DFT results

compound  method  remark  activation barrier from the separately adsorbed reactants [eV]
the reaction CH3C(CH2)CC(CH2)CH3* + O* → CH3C(CH)CC(CH2)CH3* + OH* on Ru(10-11)  r²SCAN+rVV10//rev-vdW-DF2  the same calculation in rev-vdW-DF2 missed its lab check  1.24
reaction CH3C(CH2)CH2* + O* → CH3C(CH)CH2* + OH* on the Mo(321) surface  rev-vdW-DF2  this method missed its lab check  1.30